{"formula": "the reaction (CH3)2NNH2* → N(CH3)2* + NH2* on Rh(111) precovered with 6.0 Cl per nm²", "case": "1.01 nm² cell", "xc": "optB88-vdW//rev-vdW-DF2", "remark": "the same calculation in rev-vdW-DF2 missed its lab check on clean surfaces' barriers; the layer rearranges into a higher form than its reference, and a lower one may exist; any barrier to entering the layer is left out", "energy of the transition state relative to the gas-phase reactant [eV]": -0.95}
{"formula": "reaction AlCl3* → AlCl2* + Cl* on Al-terminated θ-CuAl2(001) precovered with 3.8 (Cp) per nm²", "case": "A = 1.83 nm²", "xc": "RPBE//rev-vdW-DF2", "remark": "the surface itself rearranges; the layer rearranges into a higher form than its reference, and a lower one may exist; the search may have missed a lower arrangement of the layer; any barrier to entering the layer is left out; only an estimate, as no saddle converged", "energy of the transition state relative to the gas-phase reactant [eV]": 1.68}
{"formula": "reaction NiCl2* → NiCl* + Cl* on Ni-terminated δ-Ni2Si(100) (axes b < a < c) precovered with 5.7 Cl per nm²", "case": "A = 1.05 nm²", "xc": "rev-vdW-DF2", "remark": "this method missed its lab check on clean surfaces' barriers; the saddle has no imaginary mode on a rigid slab", "energy of the transition state relative to the gas-phase reactant [eV]": -2.58, "energy of the transition state less that on the clean surface, both relative to the gas [eV]": 1.09}
{"formula": "reaction AlCl3* → AlCl2* + Cl* on Al/Ni-terminated NiAl(110) precovered with 3.0 (EtCp) per nm²", "case": "A = 1.64 nm²", "xc": "optB88-vdW//rev-vdW-DF2", "remark": "the same calculation in rev-vdW-DF2 missed its lab check on clean surfaces' barriers; any barrier to entering the layer is left out", "energy of the transition state relative to the gas-phase reactant [eV]": -0.96}
{"formula": "reaction Al(CH3)3* → Al(CH3)2* + CH3* on Al-terminated γ-TiAl(110) precovered with 4.4 N(CH3)2 per nm²", "case": "A = 1.37 nm²", "xc": "optB88-vdW//rev-vdW-DF2", "remark": "the same calculation in rev-vdW-DF2 missed its lab check on clean surfaces' barriers; the saddle has no imaginary mode on a rigid slab; the layer rearranges into a higher form than its reference, and a lower one may exist", "energy of the transition state relative to the gas-phase reactant [eV]": 0.88}
{"formula": "the reaction Mo(PhMe)2* → Mo(PhMe)* + PhMe* on Mo(110) precovered with 9.1 H per nm²", "case": "1.75 nm² cell", "xc": "rev-vdW-DF2", "remark": "this method missed its lab check on clean surfaces' barriers; the path may rise further; any barrier to entering the layer is left out; only an estimate, as no saddle converged", "energy of the transition state relative to the gas-phase reactant [eV]": -0.84}
{"formula": "reaction Ir(C2H4)2(Cp)* → Ir(C2H4)2* + (Cp)* on Ir(111) precovered with 1.9 (Cp) per nm²", "case": "A = 1.61 nm²", "xc": "r²SCAN+rVV10//rev-vdW-DF2", "remark": "the same calculation in rev-vdW-DF2 missed its lab check on clean surfaces' barriers; the layer has a lower arrangement that the search missed; the path may rise further; any barrier to entering the layer is left out; only an estimate, as no saddle converged", "energy of the transition state relative to the gas-phase reactant [eV]": -0.17}
{"formula": "reaction Ru(cod)(CO)3* → Ru(CO)3* + cod* on Ru(0001) precovered with 10.1 H per nm²", "case": "1.59 nm² cell, cod: 1,5-cyclooctadiene", "xc": "rev-vdW-DF2", "remark": "this method missed its lab check on clean surfaces' barriers; the search may have missed a lower arrangement of the layer; only an estimate, as no saddle converged", "energy of the transition state relative to the gas-phase reactant [eV]": -0.85, "energy of the transition state less that on the clean surface, both relative to the gas [eV]": 1.06}
{"formula": "surface step Al(CH3)3(ads) → Al(CH3)2(ads) + CH3(ads) on Al/Rh-terminated RhAl(110) with a preadsorbed F coverage of 11.9 nm⁻²", "case": "A = 1.01 nm²", "xc": "optB88-vdW//rev-vdW-DF2", "remark": "the same calculation in rev-vdW-DF2 missed its lab check on clean surfaces' barriers; the layer has a lower arrangement that the search missed; the saddle has no imaginary mode on a rigid slab; the surface itself rearranges; counts from the reactant's rearranged layer; may include a further rebuilding of the surface; the top lies below the separated reactants or products", "energy of the transition state relative to the gas-phase reactant [eV]": -1.85}
{"formula": "H transfer to the surface (Si3H8* → SiH3SiHSiH3* + H*) on the Si-terminated (112) slab of tetragonal WSi2 with a preadsorbed F layer of 14.5 atoms nm⁻²", "case": "A = 1.24 nm²", "xc": "RPBE//rev-vdW-DF2", "remark": "the layer has a lower arrangement that the search missed; the surface itself rearranges; counts from the reactant's rearranged layer; the top may be too high, as its layer is in a higher form than the reactant's; may include a further rebuilding of the surface", "energy of the transition state relative to the gas-phase reactant [eV]": 1.76, "energy of the transition state less that on the clean surface, both relative to the gas [eV]": 1.06}
{"formula": "dissociation of adsorbed HF into adsorbed F and H on Si-terminated NbSi2(10-12) precovered with 16.3 F per nm²", "case": "A = 1.53 nm²", "xc": "optB88-vdW//rev-vdW-DF2", "remark": "the same calculation in rev-vdW-DF2 missed its lab check on clean surfaces' barriers; the layer has a lower arrangement that the search missed; the barrier may be too high, as the path starts above the reactants' lowest state; the surface itself rearranges; the layer rearranges into a higher form than its reference, and a lower one may exist; may include a further rebuilding of the surface", "energy of the transition state relative to the gas-phase reactant [eV]": 1.01, "energy of the transition state less that on the clean surface, both relative to the gas [eV]": 1.09}
{"formula": "AlCl3(ads) → AlCl2(ads) + Cl(ads) on Al-terminated Al3Ti(110), CH3-precovered at 8.6 nm⁻²", "case": "A = 1.4 nm²", "xc": "RPBE//rev-vdW-DF2", "remark": "the layer has a lower arrangement that the search missed; the barrier may be far too high, as the path may not begin at the reactant's lowest pose; the surface itself rearranges; counts from the reactant's rearranged layer; the top may be too high, as its layer is in a higher form than the reactant's; the layer is metastable; only an estimate, as no saddle converged", "energy of the transition state relative to the gas-phase reactant [eV]": 3.50}
{"formula": "the reaction CO* → C* + O* on Si-terminated TaSi2(10-12) precovered with 5.9 O per nm²", "case": "1.53 nm² cell", "xc": "RPBE//rev-vdW-DF2", "remark": "the barrier may be too high, as the path starts above the reactants' lowest state; the surface itself rearranges; any barrier to entering the layer is left out", "energy of the transition state relative to the gas-phase reactant [eV]": 0.48}
{"formula": "the reaction Co(iPr-dad)2* → Co(CH3CH(CH3)NCHCNCH(CH3)CH3)(iPr-dad)* + H* on Si-terminated CoSi2(111) precovered with 0.7 iPr-dad per nm²", "case": "1.49 nm² cell, iPr-dad: 1,4-diisopropyl-1,4-diazabutadiene", "xc": "optB88-vdW//rev-vdW-DF2", "remark": "the same calculation in rev-vdW-DF2 missed its lab check on clean surfaces' barriers; any barrier to entering the layer is left out", "energy of the transition state relative to the gas-phase reactant [eV]": -0.54}
{"formula": "the reaction Si3H8* → SiH3SiHSiH3* + H* on Si-terminated IrSi(011) (axes b < a < c) precovered with 2.5 CH2CHCH2 per nm²", "case": "1.57 nm² cell", "xc": "optB88-vdW//rev-vdW-DF2", "remark": "the same calculation in rev-vdW-DF2 missed its lab check on clean surfaces' barriers; the layer rearranges into a higher form than its reference, and a lower one may exist", "energy of the transition state relative to the gas-phase reactant [eV]": 0.46}
{"formula": "reaction Ru(dmbd)(CO)3* → Ru(CO)3* + dmbd* on Al-terminated RuAl(100) precovered with 1.9 CH3CH(CH2)CH3 per nm²", "case": "1.61 nm² cell, dmbd: 2,3-dimethylbutadiene", "xc": "rev-vdW-DF2", "remark": "this method missed its lab check on clean surfaces' barriers; any barrier to entering the layer is left out; DFT didn't follow the whole path", "energy of the transition state relative to the gas-phase reactant [eV]": -1.03}
{"formula": "SiH3CH3* dissociation to CH3* and SiH3* on Co–Si-terminated CoSi(100) with an adlayer of 20.5 Co atoms nm⁻²", "case": "A = 1.17 nm²", "xc": "RPBE//rev-vdW-DF2", "remark": "the path may rise further; only an estimate, as no saddle converged; further bonds break past the saddle", "energy of the transition state relative to the gas-phase reactant [eV]": -0.59}
{"formula": "cyclo[CH2CH2CH2CH2CH2CH2]* + * → cyclo[CH2CH2CH2CH2CH2CH]* + H* on Ti5Si3(0001) (Si/Ti-terminated)", "xc": "RPBE//rev-vdW-DF2", "remark": "the program warned about an electronic state", "energy of the transition state relative to the gas-phase reactant [eV]": 1.07}
{"formula": "the reaction SiH2I2* → SiH2I* + I* on Si-terminated PtSi(011) (axes b < a < c) precovered with 6.3 I per nm²", "case": "1.58 nm² cell", "xc": "RPBE//rev-vdW-DF2", "remark": "the barrier may be too high, as the path starts above the reactants' lowest state; the layer rearranges into a higher form than its reference, and a lower one may exist", "energy of the transition state relative to the gas-phase reactant [eV]": 3.10}